r²SCAN gives Zn$_3$PtSr$_3$ (Imm2) a bulk modulus of 33 GPa.
PBEsol, harmonic gives Sn$_2$ZnLa$_3$ (Cmcm) (element: Zn) a lowest optical phonon at Γ (negative if imaginary) by PBEsol of 32 cm⁻¹, a highest phonon at Γ without the LO shift by PBEsol of 163 cm⁻¹, a lowest phonon among the waves that double the cell (negative if imaginary) by PBEsol of 17 cm⁻¹, a most imaginary phonon (negative, or 0 if there is none) by PBEsol of 0 cm⁻¹, a top of the phonon spectrum by PBEsol of 163 cm⁻¹ and a mean phonon frequency by PBEsol of 98 cm⁻¹.
PBEsol predicts that a (100) slab of chalcopyrite ZnGeSb$_2$ has a surface energy of 0.56 J/m².
r²SCAN gives U2RuGa8 (P4/mmm) a density of 9.23 g/cm³, an energy above competing phases of -5 meV/atom, a cohesive energy of 4.06 eV/atom and a states at Fermi level of 0.35 per eV per atom.
G0W0@r2SCAN gives Bi$_3$Y$_4$Te (I4/mmm) a lifetime of electrons at 2 eV by G0W0 of 5.9 fs, an inelastic mean free path of electrons at 2 eV by G0W0 of 2.0 nm, an inelastic mean free path of electrons at 5 eV by G0W0 of 1.1 nm, a lifetime of holes at 2 eV by G0W0 of 14.2 fs and an inelastic mean free path of holes at 2 eV by G0W0 of 5.3 nm.
r2SCANh gives alpha-MoMnO$_4$ a calculated band gap of 3.10 eV.
HSE06 with spin-orbit coupling predicts that TaIBr$_4$ (P$\bar{1}$) has a band gap by HSE06 with spin-orbit coupling of 2.40 eV, an inversion energy by HSE06 (negative if inverted) of 2.50 eV and a topological band gap by HSE06 of 0.00 eV.
HSE06 gives CdBeGe$_2$As$_4$ (I$\bar{4}$2m) a lattice thermal conductivity along a at 300 K by the Boltzmann equation in HSE06 of 19.20 W/(m K), a lattice thermal conductivity along b at 300 K by the Boltzmann equation in HSE06 of 19.20 W/(m K), a lattice thermal conductivity along c at 300 K by the Boltzmann equation in HSE06 of 13.62 W/(m K), a free path beyond which half of the heat is carried at 300 K by the Boltzmann equation in HSE06 of 252.5 nm, a mean lattice thermal conductivity with one isotope of each element at 300 K by the Boltzmann equation in HSE06 of 18.02 W/(m K) and a share of the heat-carrying phonons' scattering that is by four-phonon collisions at 300 K by the Boltzmann equation in HSE06 of 10.0 %.
r²SCAN gives SnBeAg$_2$Te$_4$ (I$\bar{4}$2m) a shear modulus of 17 GPa and a Young's modulus of 44 GPa.
r²SCAN predicts that In$_3$AuZr$_4$ (P4/mmm) has a net moment of 0.00 μB per atom.
r2SCAN with independent particles and r2SCANh's gap, at long wavelengths gives Zn$_3$TeSe$_2$ (Cc) (gap: own, wavelength: 589, thickness: 500) a long-wave refractive index by independent particles of 2.552 and a long-wave birefringence by independent particles of 0.003.
r²SCAN predicts that Mg2CdZnS4 (I-42m) has a calculated least direct gap of 2.91 eV.
PBEsol gives MAX-phase GaTi$_2$N a volume of 12.7 Å³ per atom.
phonons alone in r2SCAN, at 300 K predicts that MgZr5Ru6 (Immm) has a mean free path of electrons at 300 K in r2SCAN, with any correction for spin-orbit coupling of 27.8 nm and a phonon-limited resistivity at 300 K in r2SCAN, with any correction for spin-orbit coupling of 5.95 μΩ cm.
r2SCAN, from the elastic constants gives InSb(P2O7)2 (Pna21) a longitudinal sound speed of a polycrystal of 5.89 km/s, a shear sound speed of a polycrystal of 3.66 km/s and a Debye temperature from the elastic constants of 510 K.
HSE06 predicts that Mo$_{13}$O$_{33}$ (C2) has a volume of 13.0 Å³ per atom.
r²SCAN gives Ca4Nb2O9 (P-3c1) a density of 4.04 g/cm³, an energy above competing phases of 11 meV/atom and a cohesive energy of 6.35 eV/atom.
r²SCAN predicts that Ca3AuN (Pm-3m) has a ratio of the second-greatest to the greatest of the three principal plasma energies of 1, a share of sunlight that a flat surface absorbs of 53 %, a transmittance of daylight through a film 10 nm thick of 77 %, a plasmonic quality −ε1/ε2 at 633 nm of 0.00, a reflectance at 633 nm of 21 % and a contrast of the reflectance between polarisations at 633 nm of 0 points.
r2SCAN+rVV10 predicts that Y$_4$SbTe$_3$ (Pm$\bar{3}$m) has a net moment of 0.00 μB per atom.
HSE06+D3 predicts that Sn2Te3 (R-3m) has a density of 7.00 g/cm³ and an energy above competing phases of 5 meV/atom.
r2SCAN+rVV10 gives stillwellite-type PrGeBO$_5$ (P3$_1$) a density of 5.32 g/cm³ and an energy above competing phases of 7 meV/atom.
r2SCANh predicts that La4Sb2O9 (P1) has a calculated band gap of 3.41 eV.
Boltzmann equation in r2SCAN predicts that Ba2MgH6 (P-3m1) has a share of the lattice thermal conductivity that is tunnelling between modes at 300 K by the Boltzmann equation in r2SCAN of 4.13 %, a ratio of the best direction's lattice thermal conductivity to the worst's at 300 K by the Boltzmann equation in r2SCAN of 1.26, a lattice thermal conductivity in r2SCAN at 300 K in the worst direction of 4.96 W/(m K), a mean width of the phonons, as a share of their frequency, at 300 K by the Boltzmann equation in r2SCAN of 3.32 % and a mean lattice thermal conductivity at 300 K by the Boltzmann equation in r2SCAN of 5.38 W/(m K).
LDA gives InAsS (Pnma) a shear modulus of 18 GPa and a Young's modulus of 45 GPa.